rhombohedral ordered Sr3.5Ca0.5Ta3VO12 (R32), wavelength: 555, thickness: 200; r2SCAN, from the optical spectrum; plasma energy of the free electrons 2.05 eV
triclinic HfP2O7 (P-1); PBE0; magnetic moment 0.00 μB/atom
triclinic Sc12Ti5N18 (P-1); DFT (r2SCAN); volume 11.0 Å³/atom
trigonal Li5BaYCdBi2Sb2 (P3m1), temperature: 600, bands: hse06, carriers: electrons, doping: 19; strained cells' levels (r2SCAN, without spin-orbit coupling); electrons' deformation potential 2.5 eV
Zn3Si2P6H4 (I-42d); r2SCANh; volume 16.2 Å³/atom
(111) monoclinic TlHg2Cl5 surface (P21/m); r2SCAN+rVV10; surface energy 0.22 J/m2
(10-3) monoclinic Mg2Zr2(TeO6)(BO3)2 surface (C2); DFT (r2SCAN) (remark: may be polar); surface energy 1.31 J/m2
orthorhombic Cu5ZnPt2O8 (Immm); r2SCAN+U; shear modulus 33 GPa; Young's modulus 93 GPa
rhombohedral TaSbN2 (R-3m); r2SCAN+rVV10; ratio of the second-greatest to the greatest of the three principal plasma energies 1; share of sunlight that a flat surface absorbs 44 %; transmittance of daylight through a film 10 nm thick 45 %; plasmonic quality −ε1/ε2 at 633 nm 0.28; reflectance at 633 nm 54 %; contrast of the reflectance between polarisations at 633 nm 30 points
tetragonal AgGaSnSiP4 (I-4); DFT (r2SCAN); theoretical band gap 0.89 eV
orthorhombic NaSmCoTaO6 (Pmn21); DFT (r2SCAN) (remark: 4f moments left out); magnetic moment 0.00 μB/atom
triclinic (C2H6)(CH4)(HCl)2(PBrF2) (P1), (-111) surface plane; r2SCAN+rVV10 (remark: perhaps lowered by a distortion); surface energy 0.10 J/m2
orthorhombic Bi2Sn2O7 (P212121); r2SCANh; magnetic moment 0.00 μB/atom
MnFeTi2O6 (R3), (2-1-16) surface; DFT (r2SCAN) (remark: may be polar); surface energy 1.30 J/m2
tetragonal LaTeS (P4/nmm); DFT (r2SCAN); bulk modulus 65 GPa
(211) cubic LiZr3TaN6 surface (Ia-3); DFT (r2SCAN); surface energy 1.13 J/m2